Calculated properties

r2SCAN on HSE06 geometries run on argutite (germanium dioxide), Ge-site Ga paired with Ge-site Ga, charge 0, spin 1, about Cs symmetry, nucleus: Ge with 6 O at 1.82 to 1.93 Å, 1.93 Å from the atom with the most spin finished: e²qQ/h of ⁷³Ge = 17.4 MHz, net spin within the atom's Voronoi cell = -0.009 electrons
r2SCAN on HSE06 geometries run on hexagonal lanthanum oxide [P3̄m1], La-site Ge paired with O-site N, charge +1, spin 1/2, on the O site with 4 La at a mean 2.39 Å, about C1 symmetry, nucleus: Ge with 3 O at 1.78 to 1.82 Å and 1 N at 1.83 Å, part of the defect, 1.83 Å from the atom with the most spin (remark: this charge is never the stable one) finished: e²qQ/h of ⁷³Ge = -39.0 MHz, net spin within the atom's Voronoi cell = -0.001 electrons
DD-PBE0 on HSE06 geometries run on C (carbon) [Fd3̄m], substitutional Ge paired with the C self-interstitial, charge -1, spin 1/2, about Cs symmetry, nucleus: Ge with 5 C at 1.80 to 2.08 Å, part of the defect, 2.43 Å from the atom with the most spin finished: e²qQ/h of ⁷³Ge = 24.7 MHz, net spin within the atom's Voronoi cell = 0.003 electrons
PBEsol on HSE06 geometries run on 2H-aluminum nitride, Al-site Ge paired with Al-site Mg, charge -1, spin 1/2, about C1 symmetry, nucleus: Ge with 4 N at 1.90 to 2.00 Å, part of the defect and with the most spin (remark: this charge is never the stable one) finished: e²qQ/h of ⁷³Ge = 31.9 MHz, net spin within the atom's Voronoi cell = 0.236 electrons
HSE06 run on alpha-Al2O3 [R-3c], C on Al's site next to Ge on Al's site, charge -1, spin 1/2, about C3 symmetry, nucleus: Ge with 3 O at 1.89 Å and 1 C at 1.91 Å, part of the defect and with the most spin (remark: this charge is never the stable one) finished: e²qQ/h of ⁷³Ge = 129 MHz, quadrupole asymmetry parameter = 0.00, net spin within the atom's Voronoi cell = 0.462 electrons, Ns↑ − Ns↓ in the atom's PAW sphere = 0.238 electrons, PAW-sphere p spin population of the atom = 0.164 electrons, d-orbital spin population in the atom's PAW sphere = 0.005 electrons